{"formula": "adsorbed W monomer on compressively strained Pt(111) (3%, biaxial)", "xc": "transition-state theory on PBEsol", "remark": "not checked against measurements; the prefactor is assumed, and may be tenfold off; only a scale, as the barrier is under 3 kT", "hopping rate per path in the easiest direction at 400 °C [s⁻¹]": 1e+12}
{"formula": "individual C atom on the (110) surface of Ir", "xc": "transition-state theory on r²SCAN+rVV10 with PBEsol's prefactor", "remark": "this method missed its lab check on barriers; the program warned about an electronic state; the slab's magnetism may be an artefact", "hopping rate per path in the easiest direction at 25 °C [s⁻¹]": 0.016, "hopping rate per path in the easiest direction at 100 °C [s⁻¹]": 15, "hopping rate per path in the easiest direction at 250 °C [s⁻¹]": 40000, "hopping rate per path in the easiest direction at 400 °C [s⁻¹]": 3.2e+06}
{"formula": "individual Hf atom on the (100) surface of Mo", "xc": "transition-state theory on RPBE with PBEsol's prefactor", "remark": "the same calculation in r2SCAN+rVV10 missed its lab check on barriers; probably depends on the cell's size", "hopping rate per path in the easiest direction at 25 °C [s⁻¹]": 0.00017, "hopping rate per path in the easiest direction at 100 °C [s⁻¹]": 0.29, "hopping rate per path in the easiest direction at 250 °C [s⁻¹]": 1400, "hopping rate per path in the easiest direction at 400 °C [s⁻¹]": 160000}
{"formula": "a single Au adatom on bare rutile TiO2(110)", "xc": "transition-state theory on r²SCAN+rVV10", "remark": "this method missed its lab check on barriers; depends on the slab's thickness", "hopping rate per path in the easiest direction at 25 °C [s⁻¹]": 3.7e+08, "hopping rate per path in the easiest direction at 100 °C [s⁻¹]": 2.1e+09, "hopping rate per path in the easiest direction at 250 °C [s⁻¹]": 1.5e+10, "hopping rate per path in the easiest direction at 400 °C [s⁻¹]": 4.4e+10}
{"formula": "a single Co adatom on Ag(111) under 1.5% of biaxial compression", "xc": "transition-state theory on r²SCAN+rVV10", "remark": "not checked against measurements; only a scale, as the barrier is under 3 kT", "hopping rate per path in the easiest direction at 25 °C [s⁻¹]": 2.8e+11, "hopping rate per path in the easiest direction at 100 °C [s⁻¹]": 4.1e+11, "hopping rate per path in the easiest direction at 250 °C [s⁻¹]": 6.6e+11, "hopping rate per path in the easiest direction at 400 °C [s⁻¹]": 8.5e+11}
{"formula": "adsorbed W monomer on ML 1T-HfSe₂", "xc": "transition-state theory on HSE06//r²SCAN+rVV10", "remark": "the same calculation in r2SCAN+rVV10 missed its lab check on barriers; the prefactor is assumed, and may be tenfold off", "hopping rate per path in the easiest direction at 25 °C [s⁻¹]": 4.2e-08, "hopping rate per path in the easiest direction at 100 °C [s⁻¹]": 0.00060, "hopping rate per path in the easiest direction at 250 °C [s⁻¹]": 35, "hopping rate per path in the easiest direction at 400 °C [s⁻¹]": 16000}
{"formula": "a single Co adatom on Cu(100) with Zn in a quarter of its top layer", "xc": "transition-state theory on PBEsol with r²SCAN+rVV10's prefactor", "remark": "not checked against measurements; the added element's arrangement is assumed", "hopping rate per path in the easiest direction at 25 °C [s⁻¹]": 0.047, "hopping rate per path in the easiest direction at 100 °C [s⁻¹]": 29, "hopping rate per path in the easiest direction at 250 °C [s⁻¹]": 44000, "hopping rate per path in the easiest direction at 400 °C [s⁻¹]": 2.6e+06}
{"formula": "single Mg atom adsorbed on TiN(111) with a monolayer of NH in the positions the next N layer would occupy", "xc": "transition-state theory on rev-vdW-DF2 with r²SCAN+rVV10's prefactor", "remark": "the same calculation in r2SCAN+rVV10 missed its lab check on barriers; an idealized termination", "hopping rate per path in the easiest direction at 25 °C [s⁻¹]": 890, "hopping rate per path in the easiest direction at 100 °C [s⁻¹]": 88000, "hopping rate per path in the easiest direction at 250 °C [s⁻¹]": 1.6e+07, "hopping rate per path in the easiest direction at 400 °C [s⁻¹]": 3e+08}
{"formula": "single Cu adatom on Si-substituted Al(111) (Si in 1/4 of the top layer)", "xc": "transition-state theory on PBEsol with r²SCAN+rVV10's prefactor", "remark": "not checked against measurements; the adatom is metastable, as it's lower once it enters or rearranges the surface; it's partly embedded in the top layer; the added element's arrangement is assumed", "hopping rate per path in the easiest direction at 25 °C [s⁻¹]": 82000, "hopping rate per path in the easiest direction at 100 °C [s⁻¹]": 2.9e+06, "hopping rate per path in the easiest direction at 250 °C [s⁻¹]": 1.7e+08, "hopping rate per path in the easiest direction at 400 °C [s⁻¹]": 1.6e+09}
{"formula": "a single Ga adatom on Ta(110)", "xc": "transition-state theory on RPBE with r²SCAN+rVV10's prefactor", "remark": "the same calculation in r2SCAN+rVV10 missed its lab check on barriers", "hopping rate per path in the easiest direction at 25 °C [s⁻¹]": 2.4e+07, "hopping rate per path in the easiest direction at 100 °C [s⁻¹]": 2.6e+08, "hopping rate per path in the easiest direction at 250 °C [s⁻¹]": 4.1e+09, "hopping rate per path in the easiest direction at 400 °C [s⁻¹]": 1.9e+10}
{"formula": "single Pt adatom on monolayer WS₂", "xc": "transition-state theory on PBEsol with r²SCAN+rVV10's prefactor", "remark": "the same calculation in r2SCAN+rVV10 missed its lab check on barriers", "hopping rate per path in the easiest direction at 25 °C [s⁻¹]": 4.4, "hopping rate per path in the easiest direction at 100 °C [s⁻¹]": 1200, "hopping rate per path in the easiest direction at 250 °C [s⁻¹]": 730000, "hopping rate per path in the easiest direction at 400 °C [s⁻¹]": 2.5e+07}
{"formula": "single V adatom on monolayer MoSe₂", "xc": "transition-state theory on r²SCAN+rVV10", "remark": "this method missed its lab check on barriers", "hopping rate per path in the easiest direction at 25 °C [s⁻¹]": 4100, "hopping rate per path in the easiest direction at 100 °C [s⁻¹]": 310000, "hopping rate per path in the easiest direction at 250 °C [s⁻¹]": 4.2e+07, "hopping rate per path in the easiest direction at 400 °C [s⁻¹]": 6.5e+08}
{"formula": "individual Pt adatom on Rh(111) at +3% (tensile) in-plane biaxial strain", "xc": "transition-state theory on r²SCAN+rVV10 with PBEsol's prefactor", "remark": "not checked against measurements; the slab's magnetism may be an artefact; only a scale, as the barrier is under 3 kT", "hopping rate per path in the easiest direction at 400 °C [s⁻¹]": 9.3e+10}
{"formula": "a single Si adatom on Nb(110)", "xc": "transition-state theory on PBEsol with r²SCAN+rVV10's prefactor", "remark": "the same calculation in r2SCAN+rVV10 missed its lab check on barriers", "hopping rate per path in the easiest direction at 25 °C [s⁻¹]": 3500, "hopping rate per path in the easiest direction at 100 °C [s⁻¹]": 240000, "hopping rate per path in the easiest direction at 250 °C [s⁻¹]": 3e+07, "hopping rate per path in the easiest direction at 400 °C [s⁻¹]": 4.4e+08}
{"formula": "individual Zr atom on the (0001) surface of Re", "xc": "transition-state theory on PBEsol with r²SCAN+rVV10's prefactor", "remark": "the same calculation in r2SCAN+rVV10 missed its lab check on barriers", "hopping rate per path in the easiest direction at 25 °C [s⁻¹]": 3.6e+08, "hopping rate per path in the easiest direction at 100 °C [s⁻¹]": 2e+09, "hopping rate per path in the easiest direction at 250 °C [s⁻¹]": 1.5e+10, "hopping rate per path in the easiest direction at 400 °C [s⁻¹]": 4.4e+10}
{"formula": "a single Co adatom on Ru(0001) with Pd in a quarter of its top layer", "xc": "transition-state theory on r²SCAN+rVV10", "remark": "not checked against measurements; the added element's arrangement is assumed", "hopping rate per path in the easiest direction at 25 °C [s⁻¹]": 13000, "hopping rate per path in the easiest direction at 100 °C [s⁻¹]": 620000, "hopping rate per path in the easiest direction at 250 °C [s⁻¹]": 5e+07, "hopping rate per path in the easiest direction at 400 °C [s⁻¹]": 5.8e+08}
{"formula": "isolated Ti atom adsorbed on 1L-MoS₂ at +3% biaxial strain", "xc": "transition-state theory on r²SCAN+rVV10", "remark": "this method missed its lab check on barriers; may depend on the cell and k-mesh; functionals disagree on its spin", "hopping rate per path in the easiest direction at 25 °C [s⁻¹]": 570000, "hopping rate per path in the easiest direction at 100 °C [s⁻¹]": 1.4e+07, "hopping rate per path in the easiest direction at 250 °C [s⁻¹]": 5.3e+08, "hopping rate per path in the easiest direction at 400 °C [s⁻¹]": 4e+09}
{"formula": "single Pb adatom on clean NiSi(010) (Pnma setting with b as the shortest axis)", "xc": "transition-state theory on RPBE with r²SCAN+rVV10's prefactor", "remark": "the same calculation in r2SCAN+rVV10 missed its lab check on barriers; the thin slab distorts; the surface is metastable, as it has a lower form", "hopping rate per path in the easiest direction at 25 °C [s⁻¹]": 48000, "hopping rate per path in the easiest direction at 100 °C [s⁻¹]": 1.5e+06, "hopping rate per path in the easiest direction at 250 °C [s⁻¹]": 8.1e+07, "hopping rate per path in the easiest direction at 400 °C [s⁻¹]": 7.2e+08}
{"formula": "single Zn adatom on monolayer MoTe₂", "xc": "transition-state theory on r²SCAN+rVV10", "remark": "this method missed its lab check on barriers; only a scale, as the barrier is under 3 kT", "hopping rate per path in the easiest direction at 25 °C [s⁻¹]": 2.3e+11, "hopping rate per path in the easiest direction at 100 °C [s⁻¹]": 3e+11, "hopping rate per path in the easiest direction at 250 °C [s⁻¹]": 4.2e+11, "hopping rate per path in the easiest direction at 400 °C [s⁻¹]": 5e+11}
{"formula": "individual Bi atom on the (111) surface of Au", "xc": "transition-state theory on PBEsol with r²SCAN+rVV10's prefactor", "remark": "the same calculation in r2SCAN+rVV10 missed its lab check on barriers", "hopping rate per path in the easiest direction at 25 °C [s⁻¹]": 3.2e+09, "hopping rate per path in the easiest direction at 100 °C [s⁻¹]": 1.1e+10, "hopping rate per path in the easiest direction at 250 °C [s⁻¹]": 4.8e+10}
{"formula": "individual In atom on the (0001) surface of Zr", "xc": "transition-state theory on PBEsol", "remark": "the same calculation in r2SCAN+rVV10 missed its lab check on barriers; only a scale, as the barrier is under 3 kT", "hopping rate per path in the easiest direction at 100 °C [s⁻¹]": 1.3e+11, "hopping rate per path in the easiest direction at 250 °C [s⁻¹]": 2.8e+11, "hopping rate per path in the easiest direction at 400 °C [s⁻¹]": 4.2e+11}
{"formula": "individual Ni atom on the (0001) surface of Mg", "xc": "transition-state theory on r²SCAN+rVV10", "remark": "this method missed its lab check on barriers; the adatom is metastable, as it's lower once it enters or rearranges the surface; only a scale, as the barrier is under 3 kT", "hopping rate per path in the easiest direction at 100 °C [s⁻¹]": 2.2e+11, "hopping rate per path in the easiest direction at 250 °C [s⁻¹]": 4.5e+11, "hopping rate per path in the easiest direction at 400 °C [s⁻¹]": 6.6e+11}
{"formula": "single Sb atom adsorbed on Si(111) with a monolayer of F (one atop each top-layer Si atom)", "xc": "transition-state theory on r²SCAN+rVV10", "remark": "this method missed its lab check on barriers; the adatom is metastable, as it's lower once it enters or rearranges the surface; an idealized termination; the prefactor is assumed, and may be tenfold off; only a scale, as the barrier is under 3 kT", "hopping rate per path in the easiest direction at 25 °C [s⁻¹]": 4e+12, "hopping rate per path in the easiest direction at 100 °C [s⁻¹]": 5.5e+12, "hopping rate per path in the easiest direction at 250 °C [s⁻¹]": 8.5e+12, "hopping rate per path in the easiest direction at 400 °C [s⁻¹]": 1.2e+13}
{"formula": "a single Fe adatom on Pd(100)", "xc": "transition-state theory on RPBE with PBEsol's prefactor", "remark": "the same calculation in r2SCAN+rVV10 missed its lab check on barriers; the slab's magnetism may be an artefact", "hopping rate per path in the easiest direction at 25 °C [s⁻¹]": 2.9e-05, "hopping rate per path in the easiest direction at 100 °C [s⁻¹]": 0.081, "hopping rate per path in the easiest direction at 250 °C [s⁻¹]": 690, "hopping rate per path in the easiest direction at 400 °C [s⁻¹]": 100000}